Computed values

compound; symmetry; case; theory; result
HgZn3Te4; Pm; -; r²SCAN+rVV10; net spin moment 0.00 Bohr magnetons per atom
RbSr5Cr8P8; P4/mmm; -; r²SCAN+rVV10; "mass per unit volume 3.97 g/cc; formation energy ΔEcp relative to the most competing phases 41 meV per atom; E_coh per atom 3.89 eV/atom; Fermi-level density of states 0.48 per eV per atom"
Sc2Cr2GeO11; R-3; -; r²SCAN+rVV10; ΔHf -2.40 eV/atom
CsNaF2; Pnma; -; r²SCAN+rVV10; net spin moment 0.00 Bohr magnetons per atom
Ti2SnN; P63/mmc; (10-10) surface; r²SCAN; H2O adsorption energy ΔE_ads in the molecular state from r2SCAN -0.81 eV
Y2Te2S; R-3m; -; r²SCAN; net spin moment 0.00 Bohr magnetons per atom
Cd3SiO4F2; P21/m; -; HSE06; ΔHf -1.93 eV/atom
La2SnO; Cmcm; -; r²SCAN; ΔHf -2.07 eV/atom
ZnIn2SiP4; I-42m; (102) surface, slab: large; the study of adsorption in HSE06 (starting from r²SCAN+rVV10's structures); Ead of H using HSE06 -0.17 eV
beta-NaGaO2; -; -; HSE06; ΔHf -1.94 eV/atom
La2MgNi2; P4/mbm; -; r²SCAN; net spin moment 0.00 Bohr magnetons per atom
WCoSi; Ama2; (102) surface, spin-unpolarized; r²SCAN; γ_surf 3.14 J m⁻²